Simulation summary

[PBEsol+SOC] fcc palladium(111) surface, film thickness 9.0 Å: density of states N(E) averaged over approximately EF ± 0.2 eV = 2.103 states/eV per atom
[PBE] ordered Zr0.25Hf0.25Ti0.5N (C2/m): formation enthalpy = -1.81 eV per atom
[optB86b-vdW] diamond cubic silicon(001) surface, H-terminated 5.5 Å slab: calculated smallest valence-to-conduction band gap at the same k-point = 2.059 eV; vs experiment: bulk Si (Fd-3m): smallest direct gap = 3.3 eV (approximate direct optical transition threshold)
[r2SCAN] NaYS2 (sodium yttrium sulfide) (R-3m), (11-20) slab, film thickness 3.9 Å: surface energy σ = 0.77 J/m2
[PBE] TaNb2CN2 (Immm), Hf substituting for Nb, 10% Hf: length of lattice vector a = 3.145 Å, b-axis length = 4.445 Å, unit-cell parameter c = 9.485 Å, ⟨d⟩ from the doped site to its 6 NNs = 2.225 Å, volumetric strain based on volume per atom = 0.670 %
[SevenNet-l3i5 (machine-learned potential)] Ti4PdPt3Ge4 (P-43m), neutral Vac(Pt), 24-site supercell, all Δμ = 0 relative to the elemental phases: formation enthalpy = 2.58 eV
[TPSS] Mg2SiGeO6 (Cm) (remark: doubtful: it includes the strain energy of another functional's geometry): alloy formation enthalpy from the C2/m parent compounds MgGeO3 and MgSiO3 = 15.76 meV per atom
[PBE+D3(BJ)] MoSSe (Cm), nanosheet, 2L (remark: doubtful): E_vac − E_CBM = 4.04 eV
[PBEsol] MoN (molybdenum mononitride) (P6_3/mmc), Nb(Mo) (site 2 of 2), 1-in-16 replacement: density of states N(E) averaged over approximately EF ± 0.4 eV = 0.430 states/eV per atom
[r2SCAN+D3(BJ)] AlCl3 (aluminum chloride) (C2/m), nanosheet, 1 ML: me* = 1.29 m0
[PBEsol] KCaCO3F, (11-20) slab, around 8 angstroms thick, outermost oxygen swapped out for selenium: average nearest-neighbor distance = 1.818 Å, geometric thickness (center to center of the outermost atoms) = 8.568 Å, nearest-neighbor distance between a substituted site and the rest of the film = 1.874 Å
[PBE] TiNbRu2(110) surface (P4/mmm), film thickness 6.5 Å: WF = 4.62 eV
[PBE] WC-type NbN (P-6m2), neutral N interstitial, 36-atom cell, Nb-rich: formation enthalpy = 6.30 eV
[r2SCAN] NiAgIn(11-20) surface (P3m1), film thickness 8.9 Å: surface energy σ = 0.91 J/m2
[r2SCAN] MgBe4SSe4 (Imm2), Br substituting for S, 1 in 5: length of lattice vector a = 3.714 Å, b-axis length = 3.699 Å, unit-cell parameter c = 26.79 Å, ⟨d⟩ from the doped site to its 4 NNs = 2.609 Å, volumetric strain based on volume per atom = 1.025 %
[PBEsol+D3] Ge2N2O (Imm2), (110) surface, 8.8 Å film: E_vac − E_CBM = 5.01 eV